[HISS] Ti substituting for Ga near the a-HfO2/a-InGaZnO4 interface, 2.9 Å into the a-InGaZnO4 from interface 1 (remark: one site in one model; shallow levels aren't counted): stable charge across the gap of amorphous InGaZnO4 = 1 e
[hybrid DFT (HSE06)] Ti substituting for Ga near the a-Al2O3/a-InGaZnO4 interface, z = 0.5 Å into a-InGaZnO4 (z = 0 at interface 2), bonding neighbors: 5 O (remark: one site in one model; shallow levels aren't counted): stable charge across the gap of amorphous InGaZnO4 = 1 e
[TASK] Sn-for-Ga substitution near the interface of a-SiO2 capping a-InGaZnO4 (model 2), z = 6.3 Å into a-InGaZnO4 (z = 0 at interface 1), bonding neighbors: 4 O (remark: one site in one model; shallow levels aren't counted): stable charge across the gap of amorphous InGaZnO4 = 1 e